First-principles data

Within r²SCAN, TlRhF4 (C2/c) is found to have an electron mass (at 10° from c) of 2.3 m_e, an electron mass (along b) of 2.4 m_e and an electron mass (at 10° from the normal to the bc plane) of 11 m_e.
Within r²SCAN, monoclinic ClCsO3S (P21/c) is found to have an electron mass (at 16° from the normal to the bc plane) of 1.8 m_e, an electron mass (along b) of 3.4 m_e and an electron mass (at 16° from c) of 12 m_e.
orthorhombic ordered CdSe0.75S0.25 (Pmn21) was studied in r²SCAN+rVV10, where its electron mass (along c) equals 0.11 m_e, its electron mass (along a) equals 0.12 m_e and its electron mass (along b) equals 0.12 m_e.
Within r²SCAN, Li6Sr3Nb2O11 (Pmma) is found to have an electron mass (along a) of 1.9 m_e, an electron mass (along b) of 2.6 m_e and an electron mass (along c) of 5.8 m_e.
monoclinic CdCuNaSe2 (P2/c) was studied in r²SCAN, where its electron mass (at 11° from the normal to the bc plane) equals 0.24 m_e, its electron mass (at 11° from c) equals 0.31 m_e and its electron mass (along b) equals 0.57 m_e.
scheelite-type GdNaO8W2 (I-4) was studied in r²SCAN, where its electron mass (in the ab plane) equals 1.7 m_e and its electron mass (along c) equals 16 m_e.
Within r²SCAN, rhombohedral Cs2O12Po3Ti (R-3m) is found to have an electron mass (in the ab plane) of 0.52 m_e and an electron mass (along c) of 0.39 m_e.
orthorhombic Br4CsTl (P212121) was studied in r²SCAN+rVV10, where its electron mass (along b) equals 0.62 m_e, its electron mass (along a) equals 0.84 m_e and its electron mass (along c) equals 0.99 m_e.
Within r²SCAN+rVV10, monoclinic C10H8CaF4O6 (C2/c) is found to have an electron mass (along [101]) of 2.5 m_e, an electron mass (along b) of 2.6 m_e and an electron mass (at 19° from [10−1]) of 14 m_e.
α-B2O3 was studied in r²SCAN, where its electron mass (in the ab plane) equals 2.0 m_e and its electron mass (along c) equals 2.7 m_e.
BaLaAuTeS2 (Cmcm) was studied in r²SCAN+rVV10, where its electron mass (along a) equals 0.52 m_e, its electron mass (along c) equals 1.1 m_e and its electron mass (along b) equals 1.6 m_e.
Within r²SCAN, monoclinic BaFO2 (Cm) is found to have an electron mass (at 10° from a) of 1.5 m_e, an electron mass (along b) of 6.0 m_e and an electron mass (at 10° from the normal to the ab plane) of 10 m_e.